First-principles data

| formula | symmetry | system | method | remark | result |
|---|---|---|---|---|---|
| Ca2NF | Fd-3m | H_i | HSE06 | - | transition level ε(+/−) measured from the VBM 1.41 eV; transition level ε(+/−) measured down from the CBM 1.58 eV |
| ZnBe3Se4 | P-43m | Be vacancy | r2SCAN with HSE06 band edges | - | transition level ε(−/2−) measured from the VBM 1.24 eV; transition level ε(−/2−) measured down from the CBM 2.32 eV |
| Sn2Cd2AsP3 | C2 | V_Sn | HSE06 | further charges may be stable | transition level ε(2+/0) measured from the VBM 0.15 eV; transition level ε(2+/0) measured down from the CBM 0.82 eV |
| ZnHgS2 | Cm | Al_Zn, 2a position with (x, y, z) = (0.49, 0, 0.48) | r2SCAN with HSE06 band edges | - | transition level ε(+/0) measured from the VBM 1.51 eV; transition level ε(+/0) measured down from the CBM 0.01 eV |
| SnCd2SiAs4 | I-4 | Dy_Cd, Wyckoff 2c, x = 0, y = 0.5, z = 0.25 | r2SCAN+rVV10 with HSE06 band edges | 4f levels left out | transition level ε(+/0) measured from the VBM 0.91 eV; transition level ε(+/0) measured down from the CBM 0.00 eV |
| In3AsP2 | Cc | Se_P, 4a position with (x, y, z) = (0.38, 0.42, 0.13) | DD-RSH-CAM | - | transition level ε(+/0) measured from the VBM 1.12 eV; transition level ε(+/0) measured down from the CBM 0.00 eV |
| GaAlN2 | I-42d | N vacancy | HSE06 | - | transition level ε(0/−) measured from the VBM 3.88 eV; transition level ε(0/−) measured down from the CBM 0.35 eV |
| CdZnTe2 | Cm | Te on Zn's site, site 2a at 0.75 0 0.42 | r2SCAN+rVV10 with HSE06 band edges | - | transition level ε(−/2−) measured from the VBM 1.18 eV; transition level ε(−/2−) measured down from the CBM 0.66 eV |
| Nb3CuO8 | P21/c | N_O, reduced coordinates (0.35, 0.6, 0.54), position 4e | HSE06 | - | transition level ε(0/−) measured from the VBM 0.05 eV; transition level ε(0/−) measured down from the CBM 1.73 eV |
| Ba6SrZrB6O18 | R-3 | V_O, Wyck. 18f, x/a = 0.01, y/b = 0.26, z/c = 0.2 | DD-RSH-CAM | - | transition level ε(2+/0) measured from the VBM 5.32 eV; transition level ε(2+/0) measured down from the CBM 2.65 eV; transition level ε(0/−) measured from the VBM 6.81 eV; transition level ε(0/−) measured down from the CBM 1.16 eV; transition level ε(−/2−) measured from the VBM 7.91 eV; transition level ε(−/2−) measured down from the CBM 0.05 eV |
| Ag2ZrSe2O6F2 | Cmce | H_i | r2SCAN with HSE06 band edges | - | transition level ε(+/−) measured from the VBM 2.72 eV; transition level ε(+/−) measured down from the CBM 1.03 eV |
| HgMg2S3 | Fdd2 | S_Hg | r2SCAN with HSE06 band edges | further charges may be stable | transition level ε(2+/+) measured from the VBM 0.39 eV; transition level ε(2+/+) measured down from the CBM 2.36 eV; transition level ε(+/0) measured from the VBM 1.03 eV; transition level ε(+/0) measured down from the CBM 1.72 eV; transition level ε(0/2−) measured from the VBM 1.97 eV; transition level ε(0/2−) measured down from the CBM 0.77 eV |
| tetragonal GeO2 | - | V_O | DD-RSH-CAM | further charges may be stable | transition level ε(2+/0) measured from the VBM 3.71 eV; transition level ε(2+/0) measured down from the CBM 1.43 eV |
| GaZnBaF7 | P21/c | Al_Zn | r2SCAN with HSE06 band edges | - | transition level ε(+/0) measured from the VBM 6.03 eV; transition level ε(+/0) measured down from the CBM 1.38 eV |
| HfAg3F7 | Cm | Sc_Hf | HSE06 | further charges may be stable | transition level ε(0/−) measured from the VBM 1.01 eV; transition level ε(0/−) measured down from the CBM 2.48 eV |
| Cd4TeSe3 | R3m | F_Te | HSE06 | - | transition level ε(+/0) measured from the VBM 0.90 eV; transition level ε(+/0) measured down from the CBM 0.01 eV |
| AgAcCaTe3 | P21/m | Ac_Ca | DD-RSH-CAM | - | transition level ε(+/0) measured from the VBM 1.67 eV; transition level ε(+/0) measured down from the CBM 0.03 eV |
| C | Fd-3m | S_C-O_C associate | HSE06 | O_C–S_C(0) has rearranged away from the named sites | transition level ε(+/0) measured from the VBM 1.85 eV; transition level ε(+/0) measured down from the CBM 3.45 eV |
| monoclinic HfO2 | - | V_O-La_Hf associate | r²SCAN | at or just beyond a band edge in HSE06 | transition level ε(2−/3−) measured from the VBM 4.89 eV |
| Lu3ScO6 | R-3 | interstitial Lu | DD-RSH-CAM | - | transition level ε(3+/2+) measured from the VBM 4.91 eV; transition level ε(3+/2+) measured down from the CBM 2.40 eV; transition level ε(2+/+) measured from the VBM 5.38 eV; transition level ε(2+/+) measured down from the CBM 1.93 eV; transition level ε(+/0) measured from the VBM 6.64 eV; transition level ε(+/0) measured down from the CBM 0.68 eV |
| Nb3Sb2Te5 | I-43m | Sb vacancy | r2SCAN with HSE06 band edges | - | transition level ε(+/0) measured from the VBM 0.60 eV; transition level ε(+/0) measured down from the CBM 0.64 eV; transition level ε(0/−) measured from the VBM 0.68 eV; transition level ε(0/−) measured down from the CBM 0.57 eV; transition level ε(−/2−) measured from the VBM 0.87 eV; transition level ε(−/2−) measured down from the CBM 0.38 eV |
| BaHf2O5 | C2/m | Hf on Ba's site, site 4i at 0.15 0 0.5 | DD-RSH-CAM | further charges may be stable | transition level ε(2+/+) measured from the VBM 5.11 eV; transition level ε(2+/+) measured down from the CBM 1.39 eV |
| yavapaiite-type BaGe(PO4)2 | C2/m | interstitial Ba | HSE06 | further charges may be stable | transition level ε(2+/0) measured from the VBM 4.10 eV; transition level ε(2+/0) measured down from the CBM 2.44 eV |
| ZnCu2SiTeS3 | Cm | Al_Zn | r2SCAN with HSE06 band edges | further charges may be stable | transition level ε(+/−) measured from the VBM 1.46 eV; transition level ε(+/−) measured down from the CBM 0.39 eV |